DFT results

HSE06 predicts that Fe7Mo6 [R-3m] (remark: doubtful) has a ΔEf of 0.23 eV/atom.
PBEsol gives Au2Mg3 [R-3m] a ΔEf of -0.28 eV/atom.
WC predicts that RbInS2 [R-3m] (remark: doubtful: it includes the strain energy of another functional's geometry) has a ΔEf of -0.92 eV/atom.
r2SCAN+rVV10 gives Nb3Ru5Co4 [Pmmm] a ΔEf of -0.08 eV/atom.
PBEsol+D3 gives Cd3Hg2S3Te2 [I-4m2] a ΔEf of -0.35 eV/atom.
PBEsol predicts that La2Pd4In3Si [P-4m2] has a ΔEf of -0.67 eV/atom.
PBEsol gives RhCo3Ag3Au [P-4m2] a ΔEf of 0.34 eV/atom.
MACE-MPA-0 (machine-learned potential) gives Sc3CoCu2 [P4/mmm] a ΔEf of -0.31 eV/atom.
MS-PBEl gives Ir2PtNi [P4/mmm] (remark: doubtful: it includes the strain energy of another functional's geometry) a ΔEf of 0.07 eV/atom.
LDA gives C6H10BrNPbS2 [P-1] (remark: doubtful: it includes the strain energy of another functional's geometry) a ΔEf of -0.27 eV/atom.
r²SCAN predicts that Sn5SSe5Te4 [P3m1] (remark: doubtful: it includes the strain energy of another functional's geometry) has a ΔEf of -0.28 eV/atom.
PBEsol predicts that CdPb3SSe3 [Immm] (Imm2 ordering, 42% unlike pairs) has a ΔEf of -0.50 eV/atom.
rMS-RPBEl gives PbCd2Se2Te [P3m1] a ΔEf of -0.37 eV/atom.
LDA predicts that SrPb2Sb2 [R-3m] has a ΔEf of -0.46 eV/atom.
HSE06 gives RbGeCl3 [Amm2] a ΔEf of -1.33 eV/atom.
LDA gives sodium titanium disulfide [P-3m1] a ΔEf of -1.60 eV/atom.